r2SCAN predicts that Cu_i at the 30° P-core Shockley partial in InP (indium(III) phosphide) (No. 216) (Burgers vector 1/6⟨112⟩, line along ⟨110⟩, glide plane (111), core structure: glide set, with its core atoms paired along the line, one defect per 16.7 Å of line) has a distance from Cu to its nearest atom (in the bulk, charge +1) of 2.38 Å and a Löwdin charge of Cu (in the bulk, charge +1) of 0.81 e.